1. PtTiO4 [I41md], holes: HSE06 + spin-orbit coupling Seebeck coefficient at 600 K and a carrier concentration of 1e+18 cm⁻³ 731 μV K⁻¹, Seebeck coefficient at 600 K and a carrier concentration of 1e+19 cm⁻³ 533 μV K⁻¹, Seebeck coefficient at 600 K and a carrier concentration of 1e+20 cm⁻³ 336 μV K⁻¹, Seebeck coefficient at 600 K and a carrier concentration of 1e+21 cm⁻³ 152 μV K⁻¹
2. ordered CuIn0.5Al0.5S2 [#82], hole transport: HSE06 + spin-orbit coupling Seebeck coefficient at 600 K and a carrier concentration of 1e+18 cm⁻³ 740 μV K⁻¹, Seebeck coefficient at 600 K and a carrier concentration of 1e+19 cm⁻³ 542 μV K⁻¹, Seebeck coefficient at 600 K and a carrier concentration of 1e+20 cm⁻³ 345 μV K⁻¹, Seebeck coefficient at 600 K and a carrier concentration of 1e+21 cm⁻³ 159 μV K⁻¹
3. AgMg2AlTe4 (silver magnesium aluminum telluride) [#121], hole transport: r2SCAN + spin-orbit coupling Seebeck coefficient at 600 K and a carrier concentration of 1e+18 cm⁻³ 628 μV K⁻¹, Seebeck coefficient at 600 K and a carrier concentration of 1e+19 cm⁻³ 431 μV K⁻¹, Seebeck coefficient at 600 K and a carrier concentration of 1e+20 cm⁻³ 246 μV K⁻¹, Seebeck coefficient at 600 K and a carrier concentration of 1e+21 cm⁻³ 97 μV K⁻¹
4. half-Heusler PtScSb, electrons in the conduction band: HSE06 + spin-orbit coupling Seebeck coefficient at 600 K and a carrier concentration of 1e+18 cm⁻³ -698 μV K⁻¹, Seebeck coefficient at 600 K and a carrier concentration of 1e+19 cm⁻³ -511 μV K⁻¹, Seebeck coefficient at 600 K and a carrier concentration of 1e+20 cm⁻³ -314 μV K⁻¹, Seebeck coefficient at 600 K and a carrier concentration of 1e+21 cm⁻³ -132 μV K⁻¹
5. CdSnAsP [R3m], electrons: r2SCAN + spin-orbit coupling (remark: The undoped crystal's own electrons and holes change the coefficient by 10 μV/K or more up to 10¹⁹ per cm³ at 300 K, up to 10²⁰ at 600 K and up to 10²⁰ at 900 K, and the second set's often at heavier doping and lower temperature too. Those values hang on the overlap, and on giving electrons and holes the same relaxation time. r2SCAN can close a real gap. HSE06 gives these bands a gap of 0.05 eV) Seebeck coefficient at 600 K and a carrier concentration of 1e+18 cm⁻³ -37 μV K⁻¹, Seebeck coefficient at 600 K and a carrier concentration of 1e+19 cm⁻³ -47 μV K⁻¹, Seebeck coefficient at 600 K and a carrier concentration of 1e+20 cm⁻³ -102 μV K⁻¹, Seebeck coefficient at 600 K and a carrier concentration of 1e+21 cm⁻³ -52 μV K⁻¹
6. cubic indium(III) arsenide [#216], electrons in the conduction band: r2SCAN + spin-orbit coupling (remark: The undoped crystal's own electrons and holes change the coefficient by 10 μV/K or more up to 10¹⁸ per cm³ at 600 K and up to 10¹⁸ at 900 K, and the second set's often at heavier doping and lower temperature too. Those values hang on the gap, and on giving electrons and holes the same relaxation time. r2SCAN usually makes a gap too narrow. HSE06 gives these bands a gap of 0.32 eV) Seebeck coefficient at 600 K and a carrier concentration of 1e+18 cm⁻³ -90 μV K⁻¹, Seebeck coefficient at 600 K and a carrier concentration of 1e+19 cm⁻³ -65 μV K⁻¹
7. SrLiSbS3 [#14], electrons in the conduction band: HSE06 + spin-orbit coupling Seebeck coefficient at 600 K and a carrier concentration of 1e+18 cm⁻³ -506 μV K⁻¹, Seebeck coefficient at 600 K and a carrier concentration of 1e+19 cm⁻³ -310 μV K⁻¹, Seebeck coefficient at 600 K and a carrier concentration of 1e+20 cm⁻³ -137 μV K⁻¹, Seebeck coefficient at 600 K and a carrier concentration of 1e+21 cm⁻³ -42 μV K⁻¹
8. zinc tantalate (ZnTa2O6) [#12], hole transport: HSE06 + spin-orbit coupling Seebeck coefficient at 600 K and a carrier concentration of 1e+18 cm⁻³ 764 μV K⁻¹, Seebeck coefficient at 600 K and a carrier concentration of 1e+19 cm⁻³ 566 μV K⁻¹, Seebeck coefficient at 600 K and a carrier concentration of 1e+20 cm⁻³ 368 μV K⁻¹, Seebeck coefficient at 600 K and a carrier concentration of 1e+21 cm⁻³ 176 μV K⁻¹
9. Sr4Ta2O9 [P63/m], holes: HSE06 + spin-orbit coupling (remark: The holes are so heavy that they may hop rather than move in bands, which the calculation assumes) Seebeck coefficient at 600 K and a carrier concentration of 1e+18 cm⁻³ 799 μV K⁻¹, Seebeck coefficient at 600 K and a carrier concentration of 1e+19 cm⁻³ 600 μV K⁻¹, Seebeck coefficient at 600 K and a carrier concentration of 1e+20 cm⁻³ 402 μV K⁻¹, Seebeck coefficient at 600 K and a carrier concentration of 1e+21 cm⁻³ 203 μV K⁻¹
10. ZnZrNb2O8 (zinc zirconium niobium oxide) [#3], hole transport: HSE06 + spin-orbit coupling Seebeck coefficient at 600 K and a carrier concentration of 1e+18 cm⁻³ 789 μV K⁻¹, Seebeck coefficient at 600 K and a carrier concentration of 1e+19 cm⁻³ 591 μV K⁻¹, Seebeck coefficient at 600 K and a carrier concentration of 1e+20 cm⁻³ 393 μV K⁻¹, Seebeck coefficient at 600 K and a carrier concentration of 1e+21 cm⁻³ 198 μV K⁻¹
11. half-Heusler IrTiSb, hole transport: HSE06 + spin-orbit coupling Seebeck coefficient at 600 K and a carrier concentration of 1e+18 cm⁻³ 675 μV K⁻¹, Seebeck coefficient at 600 K and a carrier concentration of 1e+19 cm⁻³ 477 μV K⁻¹, Seebeck coefficient at 600 K and a carrier concentration of 1e+20 cm⁻³ 285 μV K⁻¹, Seebeck coefficient at 600 K and a carrier concentration of 1e+21 cm⁻³ 131 μV K⁻¹
12. PbSbO2Cl [Cmcm], electrons: r2SCAN + spin-orbit coupling Seebeck coefficient at 600 K and a carrier concentration of 1e+18 cm⁻³ -456 μV K⁻¹, Seebeck coefficient at 600 K and a carrier concentration of 1e+19 cm⁻³ -262 μV K⁻¹, Seebeck coefficient at 600 K and a carrier concentration of 1e+20 cm⁻³ -101 μV K⁻¹
13. Ba3LaIrO6 [R-3c], holes: r2SCAN + spin-orbit coupling (remark: The holes are so heavy that they may hop rather than move in bands, which the calculation assumes) Seebeck coefficient at 600 K and a carrier concentration of 1e+18 cm⁻³ 780 μV K⁻¹, Seebeck coefficient at 600 K and a carrier concentration of 1e+19 cm⁻³ 582 μV K⁻¹, Seebeck coefficient at 600 K and a carrier concentration of 1e+20 cm⁻³ 383 μV K⁻¹, Seebeck coefficient at 600 K and a carrier concentration of 1e+21 cm⁻³ 178 μV K⁻¹
14. Ca2InAlS5 (calcium indium aluminum sulfide) [#36], electrons in the conduction band: r2SCAN + spin-orbit coupling Seebeck coefficient at 600 K and a carrier concentration of 1e+18 cm⁻³ -647 μV K⁻¹, Seebeck coefficient at 600 K and a carrier concentration of 1e+19 cm⁻³ -448 μV K⁻¹, Seebeck coefficient at 600 K and a carrier concentration of 1e+20 cm⁻³ -253 μV K⁻¹, Seebeck coefficient at 600 K and a carrier concentration of 1e+21 cm⁻³ -84 μV K⁻¹
15. Ag2ZnO4 (silver zinc oxide) [#88], electrons in the conduction band: r2SCAN + spin-orbit coupling (remark: The undoped crystal's own electrons and holes change the coefficient by 10 μV/K or more up to 10¹⁹ per cm³ at 900 K, and the second set's often at heavier doping and lower temperature too. Those values hang on the gap, and on giving electrons and holes the same relaxation time. r2SCAN usually makes a gap too narrow. HSE06 gives these bands a gap of 2.18 eV) Seebeck coefficient at 600 K and a carrier concentration of 1e+18 cm⁻³ -781 μV K⁻¹, Seebeck coefficient at 600 K and a carrier concentration of 1e+19 cm⁻³ -588 μV K⁻¹, Seebeck coefficient at 600 K and a carrier concentration of 1e+20 cm⁻³ -390 μV K⁻¹, Seebeck coefficient at 600 K and a carrier concentration of 1e+21 cm⁻³ -193 μV K⁻¹
16. Ba2Cu2HfSe5 [C2/m], electrons: r2SCAN + spin-orbit coupling (remark: The undoped crystal's own electrons and holes change the coefficient by 10 μV/K or more up to 10¹⁸ per cm³ at 300 K, up to 10¹⁹ at 600 K and up to 10²⁰ at 900 K, and the second set's often at heavier doping and lower temperature too. Those values hang on the gap, and on giving electrons and holes the same relaxation time. r2SCAN usually makes a gap too narrow. HSE06 gives these bands a gap of 0.67 eV) Seebeck coefficient at 600 K and a carrier concentration of 1e+18 cm⁻³ -103 μV K⁻¹, Seebeck coefficient at 600 K and a carrier concentration of 1e+19 cm⁻³ -222 μV K⁻¹, Seebeck coefficient at 600 K and a carrier concentration of 1e+20 cm⁻³ -176 μV K⁻¹, Seebeck coefficient at 600 K and a carrier concentration of 1e+21 cm⁻³ -44 μV K⁻¹